Computed values

Compound & Symmetry & Method & Remark & Energy of mixing from Ni and Co in the Fm-3m structure [meV/atom] \\
\hline
CoNi$_7$ & Fm$\bar{3}$m & r2SCAN & doubtful: it includes the strain energy of another functional's geometry & 2.607 \\